OH-terminated amorphous SiO₂ (4.1 OH nm⁻²), pinacolborane adsorbed, surface cell area 1.45 nm² / HSE06-D3(BJ)//r²SCAN+rVV10 (remark: not checked against measurements; one patch of a glass that a learned potential made; the slab has a lower form) / molecular E_ads, negative for exothermic adsorption -1.07 eV